First-principles data

Within HSE06 ΔSCF on r2SCAN+rVV10 geometries, an N atom (in a molecule with no bond to the surface; bonded to 2 C and Hf; accepting an H bond from N; one of 4 alike) of intact adsorbed Hf(NMe2)4 on NH₂/NH-terminated β-Si₃N₄(0001) with 6.0 NH₂ nm⁻² and 6.0 NH nm⁻² (coverage 0.67 per nm²) (remark: its lab check passed, but had no case like this) is found to have a core-level N 1s binding energy (from the vacuum level of the adsorbate-free surface, calibrated to one measured line) of 402.31 eV and a core-level N 1s binding-energy shift (relative to the substrate's own line) of 1.87 eV.
Within PBEsol ΔSCF on r2SCAN+rVV10 geometries, an N atom (in C8H24N4Ta; bonded to 2 C and Ta, and to Zn of the surface) of the adsorbed product of the step O-H* + Ta(NMe2)5 → O-Ta(NMe2)4* + HNMe2 on (0001) face of wurtzite-structure ZnO after hydroxylation, carrying 5.6 OH bridges per nm² (coverage 0.92 per nm²) (remark: its lab check passed, but had no case like this; the slab has an unscreened polarization field; the slab's own field lowers the top's lines by roughly 0.2 eV against the substrate's; the product may have lower forms) is found to have a core-level N 1s binding energy (from the vacuum level of the adsorbate-free surface, calibrated to one measured line) of 401.17 eV.
Within PBEsol ΔSCF on r2SCAN geometries, an added N atom (bonded to 3 Hf at 2.01 to 2.21 Å and 1 Ti at 2.37 Å; 2.4 Å into the amorphous HfO2 from the electrode's outer plane) at N on O's site (2.4 Å into the amorphous HfO2 from the electrode's outer plane) in a stack of amorphous HfO2 between TiN(001) electrodes (remark: atoms' shifts narrowly missed their lab check; one small model of the interface; the stack has a lower, rebuilt form; includes a wider rearrangement of the stack) is found to have a core-level N 1s binding energy (from the Fermi level, calibrated to one measured line) of 396.66 eV, a core-level N 1s binding-energy shift (relative to the mean line inside the electrode without the defect) of -0.70 eV, an initial-state part of the N 1s shift (relative to the mean line inside the electrode without the defect) of -1.07 eV and a final-state (screening) part of the N 1s shift (relative to the mean line inside the electrode without the defect) of 0.37 eV.
An N atom (in C6H18N3Sn; bonded to 2 C and Sn; one of 3 alike) of the adsorbed product of the step N-H* + Sn(NMe2)4 → N-Sn(NMe2)3* + HNMe2 on α-cristobalite SiO₂(101) surface with 4.9 NH₂ groups per nm² (coverage 0.61 per nm²) was studied in PBEsol ΔSCF on r2SCAN+rVV10 geometries (remark: its lab check passed, but had no case like this; one of several forms of this termination; the surface is metastable, as it has a lower form; the product may have lower forms), where its core-level N 1s binding energy (from the vacuum level of the adsorbate-free surface, calibrated to one measured line) equals 402.64 eV.
An N atom (bonded to H and 2 C, and to Cu of the surface) of intact adsorbed HNEt2 on bare (111)-oriented copper surface (coverage 1.14 per nm²) was studied in RPBE ΔSCF on r2SCAN+rVV10 geometries (remark: its lab check passed, but had no case like this), where its core-level N 1s binding energy (from the Fermi level, calibrated to one measured line) equals 399.58 eV.
A surface N atom (bonded to 2 H, O and Hf; donating an H bond to F; 0.2 Å above the adsorbate-free surface's top heavy atom) beside reacted ClF3 (split into ClF (with no bond to the surface) and 2 × F (on Hf)) on aminated monoclinic HfO2(001), with 3.8 bridging NH2 and 3.8 bridging OH per nm² (coverage 0.95 per nm²) was studied in HSE06 ΔSCF on r2SCAN+rVV10 geometries (remark: its lab check passed, but had no case like this; the surface is metastable, as it has a lower form; other products may be lower; less sure, as electrons probably drifted into a level that the hole pulls down), where its core-level N 1s binding energy (from the vacuum level of the adsorbate-free surface, calibrated to one measured line) equals 405.83 eV.
A surface N atom (bonded to 2 H and Si, and to Si of the adsorbate; donating an H bond to I, donating an H bond to N; level with the adsorbate-free surface's top heavy atom) beside reacted SiH2I2 (split into H2ISi (on N) and I (with no bond to the surface)) on Si(100)-(2×1) with every dimer capped by one NH₂ and one H, the NH₂ groups aligned on one side of the row (coverage 0.85 per nm²) was studied in PBEsol ΔSCF on r2SCAN+rVV10 geometries (remark: its lab check passed, but had no case like this; other products may be lower), where its core-level N 1s binding energy (from the vacuum level of the adsorbate-free surface, calibrated to one measured line) equals 403.86 eV.
An N atom (bonded to H, and to O and Al of the surface; donating an H bond to O) of intact adsorbed NH on Al₂O₃(0001) (α phase, clean surface) (coverage 0.73 per nm²) was studied in r2SCAN ΔSCF on r2SCAN+rVV10 geometries (remark: less sure, as electrons probably drifted into a level that the hole pulls down), where its core-level N 1s binding energy (from the vacuum level of the adsorbate-free surface, calibrated to one measured line) equals 403.67 eV.